First-principles data

At the PET-OMAD-S (machine-learned potential) level, Lu6AsS4 [Cmcm, orthorhombic] shows a volume of 19.9 Å³ per atom.
At the PET-MAD-S 1.6 (machine-learned potential) level, Zn2Sn2P2BiSb [P1, triclinic] shows a volume of 27.3 Å³ per atom.
At the PBEsol level, SrMgAg5 [I-4m2, tetragonal] shows a volume of 20.0 Å³ per atom.
According to PET-OMat-S (machine-learned potential), Mn2ZnC [R-3m] has a volume of 11.2 Å³ per atom.
At the rVV10 level, Ta7Se12 [C2/m, monoclinic] shows a volume of 21.9 Å³ per atom.
According to MACE-MPA-0 (machine-learned potential), Y4Ru4Ga [C2/m, monoclinic] has a volume of 21.5 Å³ per atom.
At the PBEsol level, Sr3BiS4 [I4/mmm, tetragonal] shows a volume of 26.4 Å³ per atom.
According to PBEsol, YPdNiIn [F-43m] has a volume of 17.7 Å³ per atom.